H1 I1 N2 Sr4 in R-3m, #166 was studied in optB88-vdW (remark: without LO-TO splitting), where its top optical phonon equals 750 cm⁻¹.
Mg2AgInSe4 in I-42m (+0.75% biaxial strain in the (100) plane) was studied in PBEsol (remark: without LO-TO splitting), where its top optical phonon equals 276 cm⁻¹.
Within PBEsol, ordered Cs1.5Rb0.5Se in P-4m2, #115 (lattice parameters set to Cs3RbTe2 values) (remark: without LO-TO splitting) is found to have a top optical phonon of 85 cm⁻¹.
Co1 Mn1 in Pmma, #51 (under 8 GPa pressure) was studied in SOGGA (remark: without LO-TO splitting), where its top optical phonon equals 349 cm⁻¹.
Within HSEsol, Fe1 Ti4 in I4/m, #87 (remark: without LO-TO splitting) is found to have a top optical phonon of 315 cm⁻¹.
Within LDA, Mo4S7Te in R3m (remark: without LO-TO splitting) is found to have a top optical phonon of 449 cm⁻¹.
Within HISS+SOC, B2 Ca1 O6 Zr1 in R-3c, #167 (remark: without LO-TO splitting) is found to have a top optical phonon of 1297 cm⁻¹.
Within PBEsol, Au1 Cu3 Zn4 in P4/mmm, #123 (remark: without LO-TO splitting) is found to have a top optical phonon of 213 cm⁻¹.